First-principles data

Si–Si bond cleavage by water in the Si cluster model Si(SiH₃)F₂-SiH₃ in the aqueous phase, competing associative path, not the lowest found, 4 extra explicit waters, pure water; r2SCAN-D4/SMD//B3LYP-D4 (remark: this method missed its lab check); effective activation Gibbs energy at 25 °C (maximum rise above the lowest preceding minimum, reactants included): 73.6 kJ mol⁻¹
an NbOI2-type monolayer of NbOF2, relaxed from a polar start; DFT-LDA (remark: not checked against measurements; it has no polar well; another form is lower than the polar one); periodicity along the metal-oxygen chain axis: 3.806 Å; unit-cell length along the halogen-bridged direction: 5.869 Å
a regular C-C bond with added F near the interface of SiO2 on the polar faces of 4H-SiC (model 4), 1.1 Å into the 4H-SiC from interface 1, the Si face, (0001), of 4H-SiC against SiO2; r2SCAN meta-GGA (remark: one site in one model; the passivant doesn't stay bonded at the defect; its depth differs with its charge; not checked against measurements); F binding energy at fixed charge state q = -1 (free-atom reference, positive = bound): 5.26 eV; BE w.r.t. free F atom (positive = bound, midgap E_F in 4H-SiC): 2.81 eV; binding energy relative to an isolated F atom with the Fermi level at the conduction band minimum of 4H-SiC (positive = bound): 4.11 eV
wurtzite AlN in P63mc, Mg on Al's site next to Mg on Al's site, in its lowest form at each charge; r2SCAN meta-GGA (remark: not checked against measurements); lowest principal value of the elastic dipole tensor for q = -1, E_F = E_VBM (positive = expansive): 1.2 eV; median eigenvalue of P_ij for q = -1 and E_F = E_v (positive = lattice expansion): 19.3 eV; largest elastic dipole eigenvalue at charge -1, Fermi energy at the valence-band maximum (positive if the lattice expands): 19.7 eV
GaN(10-10) (one NH₂ per top Ga, one H per top N) after HCl adsorption of 2.0 nm⁻², 0.99 nm² supercell; rev-vdW-DF2//r2SCAN+rVV10; shift of the vacuum level from the unmodified surface, relative to the potential deep in the slab: 0.98 eV
non-polar orthorhombic (Pbcn) HfO2 with Al on 6.25% of the cation sites and H on 3.12% of the anion sites, stress-free, one quasi-random Hf30Al2O62H2 cell; DFT (PBEsol) (remark: not checked against measurements); energy referenced to the polar Pca21 structure: 58.8 meV per formula unit
A-lanthanum oxide, point defect Mn_La, charge +1, spin 3/2, about Cs symmetry, nucleus: La with 7 O at 2.35 to 2.71 Å, 4.02 Å from the atom with the most spin, mean of 2 alike; PBEsol on HSE06 geometries (remark: this charge is never the stable one); N↑ − N↓ in the atom's Voronoi cell: 0.009 electrons
gas-phase dissociative ionization e⁻ + CoCp(CO)(OH2) → CoCp(OH2)⁺ + CO + 2 e⁻; B2GP-PLYP-D3(BJ)//ωB97X-D3(BJ) (remark: not checked against measurements; a ground state's spin is unsure; spin-contaminated); 0 K thermochemical threshold energy: 7.13 eV